Simulation summary

HSE06-D3(BJ)//r2SCAN+rVV10 predicts that the etch step (*Ge)GeF3 + Br(g) → *Ge• + GeBrF3(g) (Br• breaking the last Ge-Ge back bond; once the site has reacted with 2 F2) on Ge(100)-(2×1) passivated with one F per dimer atom (two per dimer) (1.28 nm² slab cell) (remark: this method missed its lab check on barriers; a barrierless path may exist; any barrier to the etchant's arrival is left out; its electronic state is in doubt; semilocal DFT tends to lower or remove radicals' barriers; the saddle covers only a later part of the step; without the halogen atom's spin-orbit coupling) has a TS energy relative to separated reactants of -1.21 eV.

r2SCAN ΔSCF predicts that an added W atom (bonded to 5 O at 1.88 to 2.53 Å and 1 W at 2.69 Å; 2.4 Å into the amorphous Al2O3 from the electrode's outer plane) at W on Al's site (2.4 Å into the amorphous Al2O3 from the electrode's outer plane) in a stack of amorphous Al$_2$O$_3$ sandwiched between W(110) electrodes with 6.2 additional O atoms/nm² (remark: atoms' shifts narrowly missed their lab check; one small model of the interface; the stack has a lower, rebuilt form; includes a wider rearrangement of the stack; a final state screened by an electron from the metal, up to 1 eV under the poorly screened one) has a W 4f7/2 BE (vs. E$_F$, calibrated to one measured line) of 32.54 eV and a W 4f binding energy shift with respect to the average peak position within the electrode without the defect of 1.43 eV.

r2SCAN with a full core hole gives the mean spectrum of 8 random O atoms in amorphous indium-zinc oxide (1:5 In:Zn) (quenched structure 1, no defects, broadening of 1 eV, energy axis shifted so the ZnO peak matches experiment) (remark: such values missed their lab check; a learned potential made the glass) an E$_{onset}$ (O K-edge, σ = 0.25 Mb) of 531.91 eV, a center of gravity of the O K-edge absorption from 528 to 548 eV of 538.53 eV and a position of the only O K-edge absorption peak of 534.8 eV.

r2SCAN predicts that a free-standing 0.8 nm thick (110) film of orthorhombic TiSi$_2$ (space group Cmcm, No. 63) (atomic layers: 14, termination: Si on both faces, as-cut spacing to next Si layer: 0.40 Å) (remark: not checked against measurements) has an energy per atom relative to the bulk crystal at 0 K (excess atoms referenced to diamond-structure Si) of 0.424 eV per atom and an excess energy per unit nominal surface area at 0 K with diamond-structure silicon as the reference for surplus atoms of 1.91 J/m^2.

RPBE predicts that O vacancy near the amorphous Al$_2$O$_3$/amorphous SiO$_2$ interface (6.1 Å into the amorphous SiO2 from interface 1, total charge 0, reaction: among the atoms of Si-Si + a free H atom, a step that forms Si-H) (remark: one path at one site in one model; may include a change elsewhere in the stack; the start is hardly a minimum; not checked against measurements) has a relative energy of the initial state, neutral site plus free H atom as reference of 0.09 eV.

rev-vdW-DF2 predicts that adsorbed (CH$_3$)$_3$CNH$_2$ on Ir(111) bearing 1.9 preadsorbed 1,1,1,5,5,5-hexafluoroacetylacetonate (hfac) groups per nm² (1.61 nm² cell, hfac: hexafluoroacetylacetonate) has a net QTAIM charge on the adsorbate of 0.36 e, an adsorption-induced work function change of -0.63 eV and an ω$_{max}$ of the adsorbate (harmonic) of 3326 cm⁻¹.

HSE06 gives an O vacancy with 2 N in place of 2 O beside it near the interface of monoclinic HfO2(001) on amorphous SiO2 (0.2 Å into the monoclinic HfO2 from interface 1) (remark: one site in one model; a metastable level; the defect moves or rebonds away from this site; includes a wider rearrangement of the stack; this method missed its lab check) a trap energy above the monoclinic HfO$_2$ valence band, +1/0 transition of 2.43 eV, a trap energy above the monoclinic HfO$_2$ valence band, 0/-1 transition of 5.44 eV and a trap energy above the monoclinic HfO$_2$ valence band, -1/-2 transition of 4.12 eV.

r2SCAN gives an O atom (bonded to 1 Ga and 2 Zn at 1.78 to 1.95 Å) in amorphous gallium-zinc oxide (1:1 Ga:Zn) (pristine, quenched model 4) (remark: such values missed their lab check; a learned potential made the glass) a ¹⁷O quadrupole coupling constant (C_Q) of 5.10 MHz and an EFG asymmetry parameter η of 0.68.

HSE06 ΔSCF on r2SCAN geometries gives an In atom (with a share of the trapped electrons; neighbours O at 2.18, 2.22, 2.37, 2.38 and 2.52 Å; nearest metal Ga at 2.72 Å; 3.42 Å from the defect) at an O vacancy holding one H (charge -1; as H on metal; the missing O was bonded to 2 In and 1 Ga; nearest metals Ga at 1.9 Å, In at 2.1 Å, In at 2.3 Å, In at 3.2 Å and Ga at 3.3 Å) in amorphous indium-gallium oxide (2:1 In:Ga) (remark: not checked against measurements; a learned potential made the glass; metals trap two of the electrons, and in HSE06 such forms are almost never as stable as charge +1; without the cell's charged background, about 0.2 eV higher per unit of positive charge) an E$_B$(In 3d) − ⟨E$_B$(In 3d, defect-free film)⟩ of -0.31 eV.

LAK ΔSCF on r2SCAN geometries predicts that an N atom (bonded to 5 Ta at 2.06 to 2.21 Å; 2.4 Å from the defect's centre; 2.1 Å into the electrode from the electrode's outer plane) at interstitial O (3.4 Å into the electrode from the electrode's outer plane) in a stack of monoclinic HfO$_2$(001) sandwiched between TaN(001) electrodes (remark: atoms' shifts narrowly missed their lab check; one small model of the interface; the stack has a lower, rebuilt form; includes a wider rearrangement of the stack) has a N 1s BE (vs. E$_F$, calibrated to one measured line) of 397.46 eV and a N 1s binding energy shift with respect to the average peak position within the electrode without the defect of -0.18 eV.

r2SCAN gives an O atom (bonded to 2 In and 1 Ga; 3.94 Å from the defect) at an O vacancy (charge +2; the missing O was bonded to 4 In; nearest metals In at 2.2 Å, In at 2.4 Å, In at 2.5 Å, In at 2.7 Å and In at 3.6 Å) in amorphous mixed oxide of indium, gallium and zinc in the atomic proportions 4:1:1 (remark: not checked against measurements; a learned potential made the glass; without the cell's charged background, about 0.2 eV higher per unit of positive charge; with the core hole its sign may differ) an initial-state contribution to the O 1s binding energy shift from the average over O atoms in the defect-free film of 0.41 eV and a defect-induced initial-state shift in the O 1s binding energy of the same atom of 0.13 eV.

r2SCAN on HSE06 geometries predicts that the (Mg$_{\mathrm{Hf}}$–N$_{\mathrm{O}}$) defect complex in m-HfO$_2$ (charge 0, spin 1/2, on the O site with 3 Hf at a mean 2.08 Å, about C1 symmetry, nucleus: Hf with 7 O at 2.05 to 2.25 Å, 3.02 Å from the atom with the most spin) (remark: the isotropic part lacks core polarization) has an isotropic hyperfine coupling constant of ¹⁷⁷Hf of 22.5 MHz and a ¹⁷⁷Hf anisotropic hyperfine parameter b (A∥ = a + 2b) of 2.14 MHz.

PBEsol gives the band of the symmetric C-H stretch of CH3 bonded to Pt (one mode per cell) at the reacting site after the step Pt(MeCp)Me3 → Pt(MeCp)Me2* + Me* on bare Mo(110) (1.1 nm² cell) (remark: such values missed their lab check in r2SCAN+rVV10; other bonds also changed, which the equation doesn't show; the product may have lower forms) a wave number (harmonic) of 2924 cm⁻¹.

PBEsol predicts that the band of the Si-O stretch of OH bonded to Si (mixed with the motion of the slab's own bonds; one mode per cell) at the reacting site before the step O-HfBr3* + H2S → O-HfBr2(SH)* + HBr (earlier: HfBr4 binds at O-H and loses Br as HBr) on hydroxylated α-cristobalite SiO$_2$(101) (single silanols, 4.9 OH/nm²) (1.6 nm² per periodic cell) (remark: not checked against measurements) has an IR intensity per cell with the field normal to the surface of 6.8 km/mol.

r2SCAN molecular dynamics predicts that one impact of a neutral 25 eV H atom on Si(100)-(2×1), with one H on each dimer atom (incident along the normal, on a line that passes 1.92 Å from Si 1.2 Å below the top and 0.14 Å from Si 2.5 Å below the top, slab at 0 K, depths below the host's highest atom, negative above it) (remark: the pseudopotentials make the closest collision's repulsion too low; one trajectory, not a mean) has a lattice kinetic energy of the slab at time 0.1 fs of 0.00 eV, a lattice kinetic energy of the slab at time 1 fs of 0.00 eV, a lattice kinetic energy of the slab at time 1.9 fs of 0.00 eV, a lattice kinetic energy of the slab at time 2.9 fs of 0.00 eV, a lattice kinetic energy of the slab at time 3.8 fs of 0.00 eV and a lattice kinetic energy of the slab at time 4.7 fs of 0.00 eV.

r2SCAN predicts that a Ga atom (bonded to 4 O; to 5 O without the defect; 2.53 Å from the defect) at an O vacancy holding two H (charge +2; as one H on metal and a hydroxyl; the missing O was bonded to 1 In and 2 Ga; nearest metals Ga at 1.9 Å, In at 2.2 Å, Ga at 2.5 Å, Ga at 2.8 Å and Ga at 3.6 Å) in amorphous indium-gallium oxide (1:2 In:Ga) (remark: such values missed their lab check; a learned potential made the glass) has a ⁷¹Ga quadrupolar coupling constant C_Q of 31.2 MHz and an EFG asymmetry parameter η of 0.39.